Simulation summary

low-density amorphous structure of InGaZnO4 at 5.53 grams per cubic centimetre, O atom (bonded to 1 Ga and 2 Zn at 1.76 to 1.97 Å), quenched structure 7, no defects
functional: r2SCAN
remark: such values missed their lab check; a learned potential made the glass; the sign means little, as η is near 1
quadrupole coupling C_Q of ¹⁷O: 5.07 MHz
field-gradient asymmetry η: 0.90